{"formula": "zinc blende SiGe", "case": "P_Ge-O_i pair, ordered alloy host, Cs-symmetric defect with charge +1", "xc": "r²SCAN", "bond length O-Si (at the defect, 64-site cell, one k-point) [Å]": 1.599, "mean distance from P to 4 Si neighbours (for the defect's P, 64-site cell, one k-point) [Å]": 2.339, "net spin moment [μB]": 0}